Simulation summary

Calculations on W3MoTe4Se4 [P3m1] with r²SCAN shifted to the HSE06 gap with spin–orbit coupling yield an ordinary refractive index at 589 nm of 4.56 and a refractive index nc at 589 nm of 3.64.